Relaxed structures from a DFT study of an adatom of O on free-standing monolayer ZrNCl (β)

They can include metastable forms and reference structures, such as a clean host or a free molecule. Learned potentials proposed many of the starting structures, and made any amorphous part.

A slab (Cl54N54OZr54, charge +1, net moment 1 μB), relaxed in HSE06:
163
Lattice="16.2183 9.3637 0 -16.2183 9.3637 0 0 0 22" pbc="T T F"
Cl -0.005 2.06 7.803
Cl 3.594 2.074 7.775
Cl -9.014 5.202 7.76
Cl -5.396 5.189 7.769
Cl -1.799 5.169 7.782
Cl 1.797 5.19 7.767
Cl 5.404 5.201 7.755
Cl 9.017 5.205 7.756
Cl -10.824 8.324 7.767
Cl -7.206 8.316 7.755
Cl -3.597 8.308 7.76
Cl -0.001 8.319 7.76
Cl 3.599 8.328 7.756
Cl 7.208 8.329 7.754
Cl 10.826 8.328 7.773
Cl 14.426 8.328 7.815
Cl -9.011 11.442 7.755
Cl -5.401 11.44 7.754
Cl -1.796 11.447 7.763
Cl 9.016 11.448 7.763
Cl 12.632 11.432 7.795
Cl 1.796 11.459 7.769
Cl 5.397 11.457 7.76
Cl -3.592 14.574 7.773
Cl -0.001 14.587 7.795
Cl 3.578 14.584 7.783
Cl 1.782 17.692 7.803
Zr 7.209 4.162 9.544
Zr -9.008 7.281 9.549
Zr 1.802 7.284 9.549
Zr 5.404 7.288 9.543
Zr 9.007 7.285 9.548
Zr -7.205 10.399 9.543
Zr -3.602 10.395 9.548
Zr 7.201 10.409 9.547
Zr -5.406 13.521 9.548
Zr 1.801 1.039 9.594
Zr -3.594 4.144 9.577
Zr -7.207 4.162 9.554
Zr 0.002 4.154 9.576
Zr 3.606 4.163 9.553
Zr -12.619 7.288 9.576
Zr -5.4 7.271 9.551
Zr -1.8 7.276 9.556
Zr 12.612 7.281 9.578
Zr -10.809 10.405 9.553
Zr 0.001 10.404 9.554
Zr 3.597 10.414 9.551
Zr 10.806 10.409 9.559
Zr 14.431 10.385 9.623
Zr -1.801 13.517 9.559
Zr 1.792 13.542 9.578
Zr 5.402 13.53 9.556
Zr -0.009 16.668 9.622
N -5.404 3.122 10.017
N 1.806 3.124 10.024
N 5.409 3.122 10.001
N -10.81 6.243 10.006
N -7.206 6.239 10.002
N -3.599 6.227 10.013
N 0.003 6.243 10.006
N 3.605 6.245 9.998
N 7.205 6.244 9.995
N 10.81 6.241 10.007
N -12.609 9.365 10.024
N -9.007 9.362 9.998
N -5.404 9.354 9.997
N -1.799 9.359 10.003
N 1.801 9.367 10.002
N 5.399 9.37 9.997
N 9.002 9.366 10.002
N 12.605 9.365 10.037
N -7.208 12.481 9.995
N -3.606 12.476 10.002
N 0.002 12.485 10.017
N 3.594 12.497 10.013
N 7.206 12.489 10.003
N -1.805 15.597 10.037
N 0.011 0.006 10.07
N -1.792 3.091 10.056
N 1.781 15.629 10.056
N -7.21 4.162 11.71
N -3.598 4.15 11.732
N 0.002 4.177 11.718
N 3.62 4.174 11.709
N 7.214 4.164 11.699
N -12.599 7.276 11.717
N -9.002 7.283 11.703
N -5.402 7.275 11.706
N -1.802 7.28 11.71
N 1.806 7.289 11.703
N 5.407 7.29 11.698
N 9.003 7.284 11.702
N 12.604 7.277 11.735
N -10.793 10.411 11.709
N -7.201 10.401 11.698
N -3.605 10.392 11.702
N 0 10.401 11.71
N 3.6 10.411 11.706
N 7.198 10.408 11.702
N 10.786 10.41 11.716
N -5.408 13.518 11.702
N -1.809 13.499 11.716
N 1.796 13.536 11.732
N 5.405 13.526 11.71
N 1.834 1.058 11.756
N 14.409 10.363 11.812
N -0.039 16.66 11.812
Zr -5.414 3.127 12.173
Zr -1.793 3.116 12.204
Zr 1.82 3.144 12.182
Zr 5.417 3.127 12.16
Zr -10.804 6.243 12.163
Zr -7.206 6.242 12.159
Zr -3.601 6.238 12.166
Zr 0.005 6.249 12.163
Zr 7.204 6.244 12.151
Zr 10.795 6.232 12.157
Zr 3.61 6.252 12.156
Zr -12.585 9.366 12.182
Zr -8.999 9.363 12.156
Zr -5.405 9.355 12.153
Zr -1.801 9.358 12.159
Zr 1.803 9.364 12.159
Zr 5.399 9.368 12.153
Zr 8.987 9.365 12.156
Zr 12.561 9.37 12.167
Zr -7.209 12.48 12.151
Zr -3.614 12.463 12.156
Zr 0.001 12.474 12.173
Zr 3.602 12.489 12.166
Zr 7.204 12.488 12.159
Zr -1.823 15.556 12.167
Zr 1.802 15.616 12.204
Zr 0.046 0.026 12.301
Cl 5.419 5.213 13.948
Cl 9.006 5.199 13.946
Cl -7.199 8.323 13.949
Cl 3.608 8.33 13.949
Cl 7.199 8.325 13.946
Cl -8.994 11.449 13.948
Cl -5.408 11.435 13.946
Cl 3.649 2.106 13.967
Cl 0.082 2.25 13.987
Cl -9.007 5.203 13.953
Cl -5.411 5.204 13.958
Cl -1.803 5.215 13.965
Cl 1.827 5.238 13.954
Cl -14.228 8.309 13.987
Cl -10.768 8.326 13.954
Cl -3.605 8.32 13.952
Cl 0.003 8.325 13.953
Cl 10.768 8.314 13.964
Cl -1.809 11.43 13.956
Cl 1.801 11.439 13.958
Cl 5.404 11.445 13.952
Cl 8.994 11.445 13.956
Cl 12.59 11.435 13.982
Cl -3.633 14.532 13.964
Cl -0.02 14.549 13.982
Cl 3.615 14.558 13.965
Cl 14.033 8.101 14.246
O 15.43 8.907 14.206
